Calculated properties

Compound; Functional; Remark; Vibrational thermal conductivity at 100 K in the Allen–Feldman model [W/m·K]; Vibrational thermal conductivity at 150 K in the Allen–Feldman model [W/m·K]; Vibrational thermal conductivity at 200 K in the Allen–Feldman model [W/m·K]; Vibrational thermal conductivity at 250 K in the Allen–Feldman model [W/m·K]; Vibrational thermal conductivity at 400 K in the Allen–Feldman model [W/m·K]; Vibrational thermal conductivity at 500 K in the Allen–Feldman model [W/m·K]
a-As7Sb8Se58Si27; r2SCAN+rVV10; "a learned potential made the glass; this method failed its lab check; its conductivities tend to be low"; 0.127; 0.138; 0.144; 0.148; 0.153; 0.154